Simulation summary

| Formula | Space group | System | Method | Remark | Result |
|---|---|---|---|---|---|
| carbon on the gallium site near the Al2O3/GaN(0001) interface | - | 3.3 Å inside GaN from interface 1, Al2O3/GaN on the (0001) Ga face | HISS | one site in one model; shallow levels aren't counted; includes a wider rearrangement of the stack | stable charge state at the VBM of GaN 4 e; most stable defect charge when the Fermi energy is at the bottom of the GaN conduction band -1 e |
| molybdenum monophosphide | P-6m2 | unsupported (11-20) film with a thickness of 1.13 nm, made, 7 atomic layers thick, top surface covered by an ordered oxygen overlayer at 5.6 atoms nm⁻² | PBEsol + non-self-consistent spin-orbit coupling on rescaled r²SCAN geometries | functionals differ widely on its moments; run without spin, though it may be magnetic | N(E_F) per atom of the conductor 0.537 states/(eV atom) |
| clean ZrN(100) surface | - | ordered monolayer of the thiol C6H6S (R-SH → RS* + ½ H2, R = phenyl), molecules packed at 3.82 per nm², 2 to a cell | r²SCAN+rVV10 on rev-vdW-DF2 geometries | this kind of calculation missed its lab check; such changes were mostly too negative | work function shift ΔΦ on coating 1.13 eV |
| clean TiN(100) | - | surface Ti atom (bonded to 5 N, and to Al of the adsorbate; 0.2 Å below the adsorbate-free surface's top heavy atom) beside the adsorbed product of the step AlMe2(OiPr) → AlMe(OiPr)* + Me*, surface coverage 0.86 nm⁻² | r²SCAN+rVV10 | the program warned about the relaxation's electronic state; the product may have lower forms | shortest Ti-N bond distance 1.99 angstrom; distance from Ti to its farthest bonded N neighbor 2.24 angstrom; titanium–aluminum bond distance to the adsorbate 2.52 angstrom |
| sapphire (aluminium oxide) | - | F substitutional on O neighboring H in an interstitial position, spin state with total moment 1 μB for defect charge -1 and 0 μB for defect charge -2, metastable form of the defect at charge -1 | r2SCAN | one charge is never the lowest (negative U); it has rearranged away from the named sites | offset ΔQ of the potential energy curve minima for charge states -1 and -2 3.17 amu^½ Å; max. atomic displacement, -1/-2 0.43 angstrom |
| thermal atomic layer deposition of ZrSi2 on Si-terminated ZrSi2(021) (cell setting c < a < b) using ZrI4 followed by SiH3Cl | - | doses: 10 Pa for 2 s then 100 Pa for 10 s, with 5 s purges | a mean-field microkinetic model on r²SCAN+rVV10//rev-vdW-DF2 (worse than guessing on published processes) | this model missed its lab check; some by-products' volatility is assumed; no growth of ZrSi2; that may be false, as this functional puts deposition too far uphill | net Si deposition per ALD cycle at 100 °C 0.015 atoms/nm²; net Zr deposition per ALD cycle at 100 °C 0.00 atoms/nm²; net Si deposition per ALD cycle at 400 °C 0.075 atoms/nm²; net Zr deposition per ALD cycle at 400 °C 0.038 atoms/nm² |
| 4H-carborundum | - | As substitutional on Si neighboring a Cl substitutional on C, 4H polytype, charge -1, spin 1/2, on the hexagonal site of C and the hexagonal site of Si, about C1 symmetry, nucleus: Cl with 2 Si at 2.12 to 2.40 Å, part of the defect, 2.4 Å from the atom with the most spin | HSE06 | the isotropic part lacks core polarization; in a test radical the isotropic part was over 25% off the all-electron value | chlorine-35 hyperfine interaction principal value closest to zero 15.7 MHz; ³⁵Cl principal hyperfine coupling constant of intermediate magnitude 16.2 MHz; largest-magnitude principal value of the ³⁵Cl hyperfine tensor 24.9 MHz |
| elementary step HCOOH(ad) → HCOO(ad) + H(ad) on acac-modified Mo(321) (ligand density 1.8 nm⁻²) | - | 1.67 nm² cell, acac: acetylacetonate | optB88-vdW//rev-vdW-DF2 | not checked against measurements; the layer has a lower arrangement that the search missed | reaction energy with each species adsorbed separately -1.46 eV |
| bare rutile TiO2(110) | - | ligand transfer O* + MoF6 → O-MoF5* + F*, which hands F to a top Ti atom (originally bonded to 5 O), 1.15 nm² cell | transition-state theory on rev-vdW-DF2//r²SCAN+rVV10 | not checked against measurements; a barrierless path may exist; sensitive to the slab's thickness | log10 of the reaction rate per free site (s⁻¹) from the gas at 1 Torr and 150 °C 1.3; log10 of the reaction rate per free site (s⁻¹) from the gas at 1 Torr and 250 °C 1.2; log10 of the reaction rate per free site (s⁻¹) from the gas at 1 Torr and 350 °C 1.2 |
| Cl adsorbed on the Co/Si-terminated (100) surface of CoSi with 10.2 preadsorbed O atoms per nm² | - | 1.17 nm² surface supercell | rev-vdW-DF2 | this method missed its lab check on clean surfaces; the surface itself rearranges; the layer rearranges into a lower form than its reference; may include a further rebuilding of the surface | binding energy to the surface (negative if bound) -3.28 eV; E_ads − E_ads(clean surface), positive if weaker 0.17 eV |
| the reaction SiI* → I* + Si* on Si/Ti-terminated C54-TiSi2(131) (axes a < b < c) | - | - | r²SCAN+rVV10//rev-vdW-DF2 | not checked against measurements | reaction energy with each species adsorbed separately -0.52 eV |
| bixbyite indium sesquioxide | - | N substitutional on O neighboring a Sn substitutional on In, charge +1, spin 1/2, on the In site with 6 O at a mean 2.18 Å, about C1 symmetry, nucleus: O with 4 In at 2.16 to 2.23 Å, 2.81 Å from the atom with the most spin | DD-PBE0 on HSE06 geometries | - | a_iso(¹⁷O) -12.0 MHz; ¹⁷O dipolar hyperfine coupling T (A∥ = a_iso + 2T) -8.15 MHz; ¹⁷O quadrupole coupling constant 0.96 MHz; integrated spin magnetization in the atom's Voronoi volume 0.045 electrons |